| Compound | Space group | Case | Functional | Remark | Result |
|---|---|---|---|---|---|
| SiTi | Pnma | randomly distributed Ti_Si substitutional defects, defect concentration 6% on the Si sublattice, 3.1 per 100 sites overall, FM starting configuration | PBEsol | relaxed without spin | magnetic moment magnitude averaged over atoms 0.00 μ_B; max. abs. site magnetic moment 0.09 μ_B |
| Al3Ti | I4/mmm | chemical (antisite) disorder, D022 structure, Bragg-Williams order parameter 0.00 (1 = perfect order, 0 = random), initialized ferromagnetically | r2SCAN on PBEsol geometries | a cell changed shape, which a film might not allow; this functional tends to overestimate metals' moments; relaxed without spin | magnetic moment magnitude averaged over atoms 0.01 μ_B; max. abs. site magnetic moment 0.42 μ_B |
| structurally amorphous Co2Si | - | melt-quenched, spin-polarised run started ferromagnetic | LDA on PBEsol geometries | a learned potential made the glass | mean site moment size 0.28 μ_B; largest per-atom magnetic moment in magnitude 1.29 μ_B |
| structurally amorphous Ni72Al18C10 | - | melt-quenched, spin-polarised run started ferromagnetic | r2SCAN on PBEsol geometries | some light atoms bonded to each other; this functional tends to overestimate metals' moments; a learned potential made the glass | mean site moment size 0.04 μ_B; largest per-atom magnetic moment in magnitude 0.41 μ_B |